Simulation summary

formula; symmetry; theory; field gradient Vzz (Na) [×10²¹ V/m²]; field gradient's asymmetry (Na); quadrupole coupling size (Na) [MHz]; highest NQR line (Na) [MHz]; field gradient Vzz (As) [×10²¹ V/m²]; field gradient's asymmetry (As)
NaAsI4; C2/c, No. 15; r²SCAN+rVV10; 0.66; 0.40; 1.66; 0.851; 6.46; 0.59